Computed values

When the F(O)–Si(La) center in hexagonal La2O3 (charge +1, spin 1/2, on the O site with 6 La at a mean 2.73 Å, about C1 symmetry, nucleus: La with 7 O at 2.40 to 2.86 Å, 3.8 Å from the atom with the most spin) is calculated with HSE06 (remark: hardly checked against measurements for such a metal; this charge is never the stable one; the cell is far too small for this state; the orbital term is left out, and may be large; the isotropic part lacks core polarization), the isotropic HFCC for lanthanum-139 is 34.3 MHz and the anisotropic ¹³⁹La hyperfine coupling constant b (A∥ = a + 2b) is 10.6 MHz.